{"compound": "ZrV2S2Se4", "space_group": "C2", "method": "rVV10", "average V-site bond length (6 nearest neighbors) [Å]": 2.509}